Calculated properties

Ba6 O15 Ti4 in P4/nmm by DFT-HSE06 → calculated energy band gap 3.26 eV
Mn1 Si1 Te3 in P-31m, double counting: fixed, kelvin: 600 by r2SCAN+DMFT at 600 K with a fixed double counting → magnetic-ion contribution to the states at the poorer edge of the DMFT gap (0 if there is no gap or a wide band sets it) 0.00 %
O2 Pd1 in Pnnm by r2SCAN+rVV10 → magnetic moment 0.00 μB/atom
Cu1 O8 Sc1 W2 in C2/c by DFT-HSE06 → calculated energy band gap 1.88 eV
B1 N2 Na3 in P2<sub>1</sub>/c by DD-RSH-CAM → calculated DD-RSH-CAM direct–fundamental gap difference E<sub>g</sub>,dir − E<sub>g</sub> 0.17 eV
In2 O12 Ti5 in C2/m by r2SCAN, with faces that a learned potential relaxed and DFT didn't → formation energy of a 5 nm nanoparticle from MLIP-relaxed slabs (no DFT relaxation) -2.802 eV atom⁻¹
Ba7 Br48 Ca16 Hg1 in Cm by r2SCAN0 → calculated energy band gap 4.26 eV
Al1 Ni7 P1 in Pmmm by DFT-r2SCAN (remark: the magnetic order is undecided) → largest atomic magnetic moment 0.36 μB, μ<sub>0M</sub> 0.00 T, modulus of the electron spin polarization P(E<sub>F</sub>) 0.00 %, energy gain of the FM state over the most stable alternative spin configuration -0.7 meV per magnetic atom
Ca2 Ge1 N4 Si1 in I-4 by DFT-PBEsol → hydrogenic donor binding energy 26.5 meV, effective donor Bohr radius a<sub>D</sub> 18.4 Å, effective static dielectric constant seen by a point charge 14.8
Ga1 Pt5 Ti1 in P4/mmm by r2SCAN with the RPA's correction → RPA-corrected average energy of a set of vacancies 1.84 eV
Mg1 N2 Th1 in R-3m by DFT-r2SCAN → enthalpy of formation -1.32 eV atom⁻¹
H1 Mo5 Ta1 Te8 in P-1 by DFT-r2SCAN → bulk modulus B 36 GPa
Sr2HgGa in Fm-3m, (110) surface by DFT-r2SCAN → r2SCAN molecular adsorption energy of NH<sub>3</sub> -0.70 eV
Ni3 O6 Rh2 in C2/m, (131) surface by the study of adsorption in HSE06 (starting from r2SCAN's structures) → ΔE<sub>ads</sub>(H<sub>2</sub>O) at the HSE06 level -0.82 eV, ΔE<sub>ads</sub>(NH<sub>3</sub>) at the HSE06 level -1.35 eV, adsorption energy of H<sub>2</sub>O relative to that of NH<sub>3</sub> at the HSE06 level 0.53 eV
Au1 Mo1 N2 in P6<sub>3</sub>/mmc by DFT-PBEsol → ρ<sub>calc</sub> 11.31 g/cm³, formation energy with respect to competing phases 178 meV/atom, DOS(E<sub>F</sub>) 0.44 per eV per atom
Cu1 P3 Si2 in Cc by DFT-HSE06 → calculated energy band gap 0.98 eV
ZrHg2Al5 in Pmma by DFT-r2SCAN → ρ<sub>calc</sub> 6.74 g/cm³, formation energy with respect to competing phases 111 meV/atom, energy of cohesion 3.22 eV atom⁻¹, DOS(E<sub>F</sub>) 0.39 per eV per atom
Cu1 Li1 S4 Si1 Zn1 in I-4, nickel dopant on a copper site by r2SCAN, against HSE06's band edges → donor ionisation energy (E<sub>C</sub> − E<sub>D</sub>) 2.66 eV, acceptor ionisation energy (E<sub>A</sub> − E<sub>V</sub>) 2.65 eV, depth ΔE of the deepest defect level from the closer of E<sub>c</sub> and E<sub>v</sub> 0.93 eV, peak position of the acceptor luminescence band 2.40 eV, classical capture barrier 5.81 eV
Au1 Ga1 Zr2 in Amm2 by DFT-r2SCAN → enthalpy of formation -0.59 eV atom⁻¹
HgSnBi2 in Pmmn, neutral Hg vacancy, Hg-rich by r2SCAN+rVV10 → ΔE<sub>f</sub> 0.51 eV
Cs1 Cu2 S4 Ta1 in Ama2 by DFT-HSE06 → calculated energy band gap 3.17 eV
Ba2Zr2Al7As in P-3m1 by DFT-PBEsol → bulk modulus B 36 GPa
N4 Nd2 Sm1 Ta1 in C2/c by DFT-PBEsol → atomic volume 14.3 Å³/atom
thortveitite-type Sc<sub>2</sub>Ge<sub>2</sub>O<sub>7</sub> by DFT-HSE06 → calculated smallest direct gap 6.36 eV, calculated fundamental gap including spin–orbit effects 6.33 eV
Cl1 Hg1 S1 in P-3m1 by DFT-HSE06 → calculated energy band gap 1.54 eV
Ni1 Pd4 Pt2 in I4/mmm, interstitial hydrogen atom by DFT-r2SCAN → binding energy E<sub>b</sub> of one inserted H atom 0.04 eV, relaxation volume of one H interstitial 2.3 Å³, difference in total cell magnetic moment (with minus without one interstitial H atom) -1.18 μB, net magnetic moment reduction caused by one added H atom 1.18 μB
Cs1 O3 Pa1 in Fd-3m by DFT-r2SCAN → elastic shear modulus 48 GPa, modulus of elasticity 124 GPa
2H-MoTe<sub>2</sub>, temperature: 300, doping: 20 by scattering in proportion to the density of states in r2SCAN with spin-orbit coupling → thermopower at room temperature for electron doping of 10²⁰ cm⁻³ in the DOS scattering model -137 μV K⁻¹, Seebeck coefficient α at room temperature for 10²⁰ cm⁻³ hole doping with relaxation time τ ∝ 1/DOS 145 μV K⁻¹
Al1 O3 Sc1 in P6<sub>3</sub>cm, missing oxygen atom by r2SCAN, against HSE06's band edges → acceptor ionisation energy (E<sub>A</sub> − E<sub>V</sub>) 5.72 eV
Bi12ZrO20 in I23 by DFT-r2SCAN → enthalpy of formation -1.48 eV atom⁻¹
Al1 Ta4 Te4 in Pbam by r2SCAN+rVV10 → calculated energy band gap 0.00 eV
Ni6InTe in P-6m2 by r2SCAN+rVV10 → atomic volume 12.5 Å³/atom